First-principles data

We ran r2SCAN+U on InCrO3 (space group R-3) and found that its calculated least direct gap is 2.72 eV.
We ran DFT (PBE) on guyanaite (chromium oxyhydroxide) (space group Pmn21) and found that its calculated least direct gap is 1.59 eV.
We ran HSE06 hybrid DFT on Ca2AuO2Br (space group R-3m) and found that its calculated least direct gap is 4.07 eV, its density is 5.38 g/cm³ and its energy above competing phases is -17 meV/atom.
We ran r2SCAN meta-GGA on Cs2RbOsO6 (space group Fmm2) and found that its calculated least direct gap is 1.54 eV.
When CsMg4P3 (space group P4/mmm) is calculated with HSE06 hybrid DFT, the calculated least direct gap is 2.11 eV.
We ran PBE0 on RaHfF6 (space group R-3) and found that its calculated least direct gap is 10.03 eV, its density is 6.58 g/cm³ and its energy above competing phases is -24 meV/atom.
When KMnFeSe2 (space group Pmn21) is calculated with r2SCAN meta-GGA, the calculated least direct gap is 0.79 eV.
When As2O2S (space group Pmn21) is calculated with HSE06 hybrid DFT, the calculated least direct gap is 4.03 eV.
When K2AgCrCl6 (space group P-3m1) is calculated with r2SCAN+U+rVV10, the calculated least direct gap is 2.01 eV.
When LiScBr4 (space group P2/c) is calculated with r2SCAN+rVV10, the calculated least direct gap is 3.26 eV.
When Li2Hf3O7 (space group P-1) is calculated with HSE06 hybrid DFT, the calculated least direct gap is 5.98 eV, the calculated band gap with spin-orbit coupling is 5.90 eV, the density is 7.74 g/cm³ and the energy above competing phases is 104 meV/atom.
We ran HSE06 hybrid DFT on NaScZr2Se6 (space group P-31m) and found that its calculated least direct gap is 2.21 eV.
We ran HSE06 hybrid DFT on BeHF (space group P-1) and found that its calculated least direct gap is 7.30 eV.
We ran HSE06 hybrid DFT on chalcostibite copper antimony disulfide (space group Pnma) and found that its calculated least direct gap is 1.67 eV. In the lab, it shows a smallest direct gap of 1.6 eV (300 K, optical absorption).
When Zr5Sn2Te2S10 (space group Cm) is calculated with HSE06 hybrid DFT, the calculated least direct gap is 1.02 eV.
When CaSmAlO4 (space group I4mm) is calculated with HSE06 hybrid DFT (remark: 4f levels left out), the calculated least direct gap is 5.39 eV.
We ran HSE06 hybrid DFT on KInSn2S6 (space group C2/m) and found that its calculated least direct gap is 2.71 eV.
When Ba7Hf2O11 (space group I4/mmm) is calculated with HSE06 hybrid DFT, the calculated least direct gap is 3.90 eV.
We ran HSE06 hybrid DFT on CaGa2O(BO3)2 (space group Ama2) and found that its calculated least direct gap is 5.84 eV, its density is 3.17 g/cm³ and its energy above competing phases is 18 meV/atom.
When MnCrO4 (space group I41/a) is calculated with r2SCANh, the calculated least direct gap is 1.16 eV and the density is 5.14 g/cm³.
When RbAuBr4 (space group P21/c) is calculated with HSE06+D3, the calculated least direct gap is 2.59 eV, the calculated band gap with spin-orbit coupling is 2.46 eV, the density is 5.20 g/cm³ and the energy above competing phases is -30 meV/atom. In experiments on RbAuBr4 (phase not stated), the density is 4.92 g/cm³ (pycnometry).
We ran DFT (PBE) on Y2Hf5O13 (space group P-1) and found that its calculated least direct gap is 3.87 eV.
When RbCd4P3 (space group P4/mmm) is calculated with HSE06 hybrid DFT, the calculated least direct gap is 1.06 eV.
When NaZnP (space group P4/nmm) is calculated with HSEsol, the calculated least direct gap is 1.67 eV, the density is 3.59 g/cm³ and the energy above competing phases is -94 meV/atom.